compound; system; method; remark; quadrupole coupling C_Q of ¹¹⁵In [MHz]
amorphous oxide with a metal composition of In:Ga:Zn = 3:2:1; "In atom (bonded to 5 O; 3.72 Å from the defect) at an O vacancy (charge 0; the missing O was bonded to 1 In and 2 Ga; nearest metals Ga at 1.5 Å, In at 1.9 Å, Ga at 2.2 Å, Ga at 3.4 Å and Ga at 3.5 Å)"; HSE06 on r2SCAN geometries; "such values missed their lab check, which had only other elements; a learned potential made the glass"; 249
amorphous In-Ga-Zn oxide (In:Ga:Zn = 4:1:1); "In atom (bonded to 5 O; to 6 O without the defect; 2.17 Å from the defect) at an O vacancy (charge +2; the missing O was bonded to 4 In; nearest metals In at 2.2 Å, In at 2.4 Å, In at 2.5 Å, In at 2.7 Å and In at 3.6 Å)"; HSE06 on r2SCAN geometries; "such values missed their lab check, which had only other elements; a learned potential made the glass"; 323